DFT results

r²SCAN+rVV10 gives Ba6Te3SI2 [C2/m] a Ba-5d N(EF) per eV per Ba atom of 0.63, a Te-5s N(EF) per eV per Te atom of 0.002, a Te-5p N(EF) per eV per Te atom of 0.040, a S-3p N(EF) per eV per S atom of 0.035 and an I-5p N(EF) per eV per I atom of 0.030.

In experiments on Mn0.5Zn0.5F2 (alloy, rutile, P42/mnm), the Curie-Weiss temperature is -49.5 K (Curie-Weiss fit 76-295 K, magnetic susceptibility). r²SCAN+U gives ZnMnF4 [C2/c] a TCW of -13 K.

r²SCAN+rVV10 gives KUOS2 [P21/m] an O 2p PDOS per atom integrated over occupied states of 4.4, a band center ε_2p − E_VBM of occupied O states of -3.69 eV, a S 3p PDOS per atom integrated over occupied states of 4.5 and a band center ε_3p − E_VBM of occupied S states of -2.16 eV.

r²SCAN+rVV10 gives IrBi3 [Im-3] an abs. cross section per particle volume (small sphere in water, 400–700 nm) of 10 μm²/μm³ and an abs. cross section per particle volume (small sphere in water, 700–1350 nm) of 2.2 μm²/μm³.

r²SCAN+rVV10 predicts that Sr2Pd2Sb3 [Cmcm] has a density of states at the Fermi energy of 0.31 per eV per atom.

DFT (r2SCAN) predicts that Sr4Pt3Ag [Pmm2] has a Pt 5d PDOS per atom integrated over occupied states of 9.5, a DOS-weighted average of E − EF over occupied Pt 5d states of -2.50 eV, an Ag 4d PDOS per atom integrated over occupied states of 9.9 and a DOS-weighted average of E − EF over occupied Ag 4d states of -5.26 eV.

hybrid DFT (HSE06) predicts that RaReO4 [I41/a] has a calculated min. direct gap of 2.18 eV.

DFT (r2SCAN) predicts that ScRh3In2 [Cmmm] has an In 5p PDOS per atom integrated over occupied states of 2.1 and a DOS-weighted average of E − EF over occupied In 5p states of -3.70 eV.

DFT (r2SCAN) gives the 237Np Mössbauer spectrum of CdNpMoO6 [P42nm] a Np isomer shift relative to NpAl2 of -48 mm/s.

DFT (r2SCAN) gives BiGaIr2S6 [P21/m] a C46 of -6.9 GPa.

DFT (r2SCAN) predicts that Sc2Pd3Ag3 [P63/mmc] has a calculated bandgap energy of 0.0 eV.

DFT (r2SCAN) gives Ca2Co5B4 [Fmmm] an abs. cross section per particle volume (small sphere in water, 400–700 nm) of 20 μm²/μm³ and an abs. cross section per particle volume (small sphere in water, 700–1350 nm) of 5.5 μm²/μm³.

As measured, NbO2 (I41/a) has an electron mass of 13 m_e. DFT (r2SCAN) predicts that NbO2 [P21/c] has a me* (18° from [100]) of 1.1 m_0, an electron effective mass along a direction 18° from the reciprocal axis c* of 1.6 m_0 and an effective mass of electrons along the crystallographic b axis of 4.1 m_0.

r²SCAN+rVV10 predicts that C11H22INO2 [P21] has a calculated direct gap Eg,dir with spin-orbit coupling included of 4.75 eV.

DFT (r2SCAN) gives Gd3BiO7 [Cmcm] an electron effective mass m* of 0.73 m_0.

DFT (r2SCAN) gives PtInS [Pmn21] a calculated band gap in the presence of spin-orbit coupling of 0.00 eV.